Zn4Rh5Ni (space group P4/mmm) by r²SCAN -> interband ε2 (0.5 eV) 59, interband ε2 (0.75 eV) 40, interband ε2 (1 eV) 34, interband ε2 (1.25 eV) 22, interband ε2 (1.5 eV) 18, interband ε2 (2 eV) 17
TcBaTl2I8 (space group P-1) by r2SCAN+rVV10 -> calculated least direct gap 0.96 eV, calculated band gap with spin-orbit coupling 0.78 eV